rhombohedral In1 O6 Sc1 Y2 (R3) | DFT-r2SCAN | theoretical density: 5.420 g/cm3 | ⟨d_NN⟩: 2.131 Å | unit cell dimension a: 5.610 Å | cell length c: 14.62 Å | mean Y-site bond distance (CN = 6): 2.294 Å
monoclinic Cd1 Pb5 Te6 (C2/m) | GLLB-SC | electron band mass: 0.19 m_0
trigonal Ni1 Pt1 Ru2 (P3m1) | PET-OMat-S (machine-learned potential) | formation enthalpy: 0.03 eV per atom
tetragonal Ge1 Mg2 N4 Si1 (I-4), at 10 GPa | DFT-PBE | calculated lowest direct bandgap: 3.647 eV